First-principles data

[DFT (r2SCAN)] Y3CoAl3 (C2/m): crystal elongation from the Wulff construction = 1.01, flatness of the minimum-surface-energy crystal shape = 1.27, area fraction of the dominant facet family in the Wulff shape = 28 %, Wulff-averaged surface energy = 1.161 J m-2, formation energy of a 5-nanometer particle = -0.193 eV/atom, Wulff crystal sphericity = 0.92
[r2SCAN+rVV10] BiSc7S5 (Cmcm): crystal elongation from the Wulff construction = 1.29, flatness of the minimum-surface-energy crystal shape = 1.038, area fraction of the dominant facet family in the Wulff shape = 56 %, Wulff-averaged surface energy = 0.99 J m-2, formation energy of a 5-nanometer particle = -1.643 eV/atom, Wulff crystal sphericity = 0.88